First-principles data

With r²SCAN, we obtain for W₃Mn₂₀C₆ in R3̄m (remark: the magnetic order is undecided) a highest magnetic moment on any atom of 2.94 μ_B, a μ_0M_s of 0.00 T, a magnitude of the spin polarisation P at the Fermi energy of 0.00 % and a ferromagnetic stabilization energy relative to the lowest competing magnetic order of -36 meV per magnetic atom. Calculations on AuScO2 in P63/mmc (temperature: 300, mass of: Au, mass: 63.5) with Boltzmann equation in r2SCAN, with Au's mass set to 63.5 yield a κ_l,avg (300 K, BTE, r2SCAN, mass of one element modified) of 22.61 W/m·K, a largest principal value of the r2SCAN BTE lattice thermal conductivity tensor at 300 K with the mass of one element artificially altered of 33.16 W/m·K, a minimum over directions of the lattice thermal conductivity κ_l at 300 K from r2SCAN Boltzmann transport with mass substitution on one element of 17.33 W/m·K, a lattice thermal conductivity anisotropy κ_max/κ_min at 300 K with one element's mass changed (BTE, r2SCAN) of 1.91, a direction-averaged κ_L at 300 K without isotope scattering (r2SCAN phonon BTE, modified atomic mass for one element) of 22.62 W/m·K and a mean fractional linewidth ⟨Γ/ω⟩ at T = 300 K from the phonon BTE (r2SCAN, one element assigned a different mass) of 1.45 %. Calculations on rhabdophane-type SmPO₄ with r2SCAN+rVV10 (remark: 4f levels left out) yield a calculated energy gap of 5.93 eV. With r²SCAN, we obtain for Sc₂Zr₂Co₂In₅ in Pbam a volume of 20.1 Å³ per atom. Calculations on MnIrBr₆ in C2 with r²SCAN yield a TD-DFT reflectivity R at λ = 58.4 nm of 8.1 %, a TD-DFT reflectivity R at λ = 30.4 nm of 0.43 %, a 1/α at 58.4 nm (TDDFT) of 12.9 nm and a 1/α at 30.4 nm (TDDFT) of 64.7 nm. With HSE06, we obtain for LiCaAs in Pnma a calculated energy gap of 1.81 eV. Calculations on Lu₂Mo₂C₃ in C2/m with r²SCAN yield a width of the spectral range with hyperbolic behavior of 0.00 eV, a chroma C* of 3, a lightness L* of 73, an a* of -1, a CIELAB b* of 3.1 and a smallest principal value of ħω_p of 2.13 eV. Calculations on TaV3 in Fm-3m with r²SCAN yield a theoretical density of 9.32 g/cm³, an energy relative to competing phases of 120 meV/atom, an E_coh per atom of 5.48 eV atom⁻¹ and a density of states at the Fermi energy of 1.12 per eV per atom. With HSE06, we obtain for Sc2GeTe4 in C2/m a calculated energy gap of 1.37 eV. With r2SCAN+rVV10, we obtain for the (221̄) face of In₅SnAs₃Te in P1 a surface formation energy of 0.60 J m⁻². Calculations on Cu₂ZrSe₃ in C2/m (wavelength: 940, thickness: 600, diameter: 5, bias: 1.2, gap: HSE06, bands: hse06, shift: -0.08) with HSE06, with r2SCAN's spin-orbit correction and a shift set by hand (remark: with an input set by hand) yield a calculated bandgap of the photodiode absorber of 0.88 eV. Calculations on the (001) face of Co₂Be₃ in Cmcm with r²SCAN yield a surface formation energy of 2.52 J m⁻².